GaN, Mo at an interstitial site, charge +1, spin 1/2, about C3v symmetry, nucleus: Ga with 4 N at 1.93 to 1.96 Å, 3.85 Å from the atom with the most spin, mean of 3 alike
functional: PBEsol on HSE06 geometries
⁶⁹Ga quadrupole coupling constant: 6.86 MHz
spin-up minus spin-down electron count in the atom's Voronoi cell: 0.002 electrons

monoclinic Ga<sub>2</sub>O<sub>3</sub>, Li–Be complex (Li<sub>Ga</sub>–Be<sub>Ga</sub>), charge -2, spin 1/2, on the Ga site with 4 O at a mean 1.84 Å and the Ga site with 6 O at a mean 2.00 Å, about C1 symmetry, nucleus: Ga with 4 O at 1.82 to 1.88 Å, 1.88 Å from the atom with the most spin
functional: DFT-HSE06
⁶⁹Ga quadrupole coupling constant: 25.4 MHz
asymmetry of the EFG tensor: 0.61
spin-up minus spin-down electron count in the atom's Voronoi cell: -0.007 electrons
s-orbital spin population in the atom's PAW sphere: -0.006 electrons
p contribution to the site's PAW-sphere spin magnetisation: -0.011 electrons
integrated d spin density inside the atomic PAW sphere: 0.005 electrons